{"formula": "(110) orthorhombic Al8Cu3Ag2 surface", "sg": "Cmmm", "case": "d_slab = 6.8 Å", "xc": "r2SCAN", "remark": "doubtful", "electronic density of states near the Fermi level (within about 0.2 eV) [states/eV per atom]": 0.353}
{"formula": "InPdPtY", "case": "(110) thin film, around 12 angstroms thick, outermost indium swapped out for cadmium", "xc": "PBEsol", "electronic density of states near the Fermi level (within about 0.2 eV) [states/eV per atom]": 0.540}
{"formula": "(11-20) trigonal Ni2IrSb6 surface", "sg": "P-31m", "case": "d_slab = 13.3 Å", "xc": "r2SCAN+rVV10", "electronic density of states near the Fermi level (within about 0.2 eV) [states/eV per atom]": 0.419}
{"formula": "(010) orthorhombic Mo3V2Ta3 surface", "sg": "Immm", "case": "d_slab = 4.5 Å", "xc": "r2SCAN", "electronic density of states near the Fermi level (within about 0.2 eV) [states/eV per atom]": 1.228}
{"formula": "(100) monoclinic AuCoHf2 surface", "sg": "P2_1/m", "case": "d_slab = 10.0 Å", "xc": "r2SCAN", "electronic density of states near the Fermi level (within about 0.2 eV) [states/eV per atom]": 0.849}
{"formula": "(110) monoclinic Nb2TaV2C5 surface", "sg": "C2/m", "case": "d_slab = 11.6 Å", "xc": "PBEsol", "electronic density of states near the Fermi level (within about 0.2 eV) [states/eV per atom]": 0.439}
{"formula": "(110) CsCl-type iron monosilicide surface", "case": "d_slab = 13.5 Å", "xc": "PBEsol", "electronic density of states near the Fermi level (within about 0.2 eV) [states/eV per atom]": 0.397}
{"formula": "Sn6Au2Pd", "case": "(100) thin film, around 10 Å in thickness, indices relative to the ordered structure's axes, outermost Sn exchanged for In", "xc": "PBEsol", "electronic density of states near the Fermi level (within about 0.2 eV) [states/eV per atom]": 0.401}
{"formula": "ZrIn3", "sg": "I4/mmm", "case": "(100) surface, 4.2 Å film", "xc": "MS-B86bl", "electronic density of states near the Fermi level (within about 0.2 eV) [states/eV per atom]": 0.888}
{"formula": "InPt5", "case": "(010) thin film, around 12 angstroms thick, outermost platinum swapped out for nickel", "xc": "PBEsol", "electronic density of states near the Fermi level (within about 0.2 eV) [states/eV per atom]": 1.200, "spin polarization around the Fermi energy [%]": -44.06, "largest local magnetic moment (spin contribution) [μ_B]": 0.586}
{"formula": "PdScSi", "case": "(11-20) thin film, around 11 Å in thickness, indices relative to the ordered structure's axes, outermost Pd exchanged for Ag", "xc": "HSE06", "electronic density of states near the Fermi level (within about 0.2 eV) [states/eV per atom]": 0.362}
{"formula": "MgY3Ir2RhZn2", "sg": "Amm2", "case": "(010) surface, 18.5 Å film", "xc": "optB88-vdW", "electronic density of states near the Fermi level (within about 0.2 eV) [states/eV per atom]": 0.447}
{"formula": "orthorhombic Al2GaCuIr2Ti3", "sg": "Amm2", "xc": "r2SCAN+SOC", "electronic density of states near the Fermi level (within about 0.2 eV) [states/eV per atom]": 0.424}
{"formula": "(010) orthorhombic Mn6Ta5Hf surface", "sg": "Cmmm", "case": "d_slab = 6.5 Å", "xc": "PBEsol", "electronic density of states near the Fermi level (within about 0.2 eV) [states/eV per atom]": 1.062, "spin polarization around the Fermi energy [%]": -32.78, "largest local magnetic moment (spin contribution) [μ_B]": 1.545}
{"formula": "cubic CoFeMnV", "sg": "F-43m", "xc": "PBEsol", "remark": "doubtful", "electronic density of states near the Fermi level (within about 0.2 eV) [states/eV per atom]": 0.442, "Fermi velocity averaged over the Fermi surface [10⁵ m/s]": 2.623, "spin polarization around the Fermi energy [%]": -36.01, "largest local magnetic moment (spin contribution) [μ_B]": 2.162}
{"formula": "Ti5AlPb2", "sg": "I4/mcm", "case": "(101) surface, 6.9 Å film", "xc": "r2SCAN+SOC", "electronic density of states near the Fermi level (within about 0.2 eV) [states/eV per atom]": 1.117}
{"formula": "AlGa2Zr6", "case": "(10-10) thin film, around 13 Å in thickness, indices relative to the ordered structure's axes, outermost Ga exchanged for Si", "xc": "r2SCAN", "electronic density of states near the Fermi level (within about 0.2 eV) [states/eV per atom]": 1.179}
{"formula": "AgW6", "case": "(110) thin film, slab thickness ca. 8 Å, Miller indices {521} in the underlying cubic lattice, Ta substitution at the outermost W positions", "xc": "LDA", "electronic density of states near the Fermi level (within about 0.2 eV) [states/eV per atom]": 0.882}
{"formula": "(001) orthorhombic Fe2Mn surface", "sg": "Fmmm", "case": "d_slab = 6.0 Å", "xc": "WC", "electronic density of states near the Fermi level (within about 0.2 eV) [states/eV per atom]": 1.367, "spin polarization around the Fermi energy [%]": 15.13, "largest local magnetic moment (spin contribution) [μ_B]": 2.094}
{"formula": "(001) orthorhombic PdRh4 surface", "sg": "Immm", "case": "d_slab = 6.7 Å", "xc": "r2SCAN+D3(BJ)", "electronic density of states near the Fermi level (within about 0.2 eV) [states/eV per atom]": 1.974}
{"formula": "YNiGa2", "sg": "Cmcm", "case": "(001) surface, 6.6 Å film", "xc": "SOGGA", "electronic density of states near the Fermi level (within about 0.2 eV) [states/eV per atom]": 0.854}
{"formula": "(001) monoclinic Ga2Ni8Sb surface", "sg": "C2/m", "case": "d_slab = 10.9 Å", "xc": "HSE06", "electronic density of states near the Fermi level (within about 0.2 eV) [states/eV per atom]": 0.465}
{"formula": "CrFe2Rh3", "sg": "Cmmm", "case": "(010) surface, 16.8 Å film", "xc": "PBEsol", "remark": "doubtful", "electronic density of states near the Fermi level (within about 0.2 eV) [states/eV per atom]": 1.155, "spin polarization around the Fermi energy [%]": -21.72, "largest local magnetic moment (spin contribution) [μ_B]": 3.112}
{"formula": "tetragonal Cd2Hg", "sg": "I4/mmm", "xc": "HSE06", "electronic density of states near the Fermi level (within about 0.2 eV) [states/eV per atom]": 0.248, "Fermi velocity averaged over the Fermi surface [10⁵ m/s]": 14.57}